We ran PBEsol on Zn4As2Se [P-6m2] and found that its density of states within about 0.2 eV of the Fermi energy is 0.071 states/eV per atom.

We ran r2SCAN on AuAg2Sb [No. 156] and found that its density of states within about 0.2 eV of the Fermi energy is 0.341 states/eV per atom.

We ran WC on a sheet of CoNiO4 (+2% uniaxial strain along a shortest lattice vector) and found that its density of states within about 0.2 eV of the Fermi energy is 0.453 states/eV per atom, its spin polarization ratio near the Fermi energy is -89.56 %, its maximum local spin moment is 0.761 μ_B, its elastic strain energy is 3.788 meV/atom and its in-plane uniaxial stress (+ tensile, − compressive) is 2.583 N/m.

When Ag2AuSn [No. 6] is calculated with PBEsol, the density of states within about 0.2 eV of the Fermi energy is 0.287 states/eV per atom.

We ran PBEsol on TaVN2 [No. 187] (+2% biaxial strain in the (0001) plane) and found that its density of states within about 0.2 eV of the Fermi energy is 0.131 states/eV per atom, its elastic strain energy is 17.93 meV/atom and its mean biaxial stress (tension positive) is 14.63 GPa.

We ran LDA on FeNi [No. 166] and found that its density of states within about 0.2 eV of the Fermi energy is 1.183 states/eV per atom, its average vF is 3.034 10⁵ m/s, its spin polarization ratio near the Fermi energy is -21.52 % and its maximum local spin moment is 2.152 μ_B. Experiment gives Fe0.5Ni0.5 (alloy, Fm-3m) an ordered moment of 2.6 μB (for Fe, neutron diffraction and magnetometry).

When TiMoS3Se [P3m1] (-0.5% uniaxial strain along [11-20]) is calculated with PBE+D3(BJ) (remark: doubtful), the density of states within about 0.2 eV of the Fermi energy is 0.188 states/eV per atom.

We ran PBE on GeTa3C3Sn [R3m] and found that its density of states within about 0.2 eV of the Fermi energy is 0.517 states/eV per atom.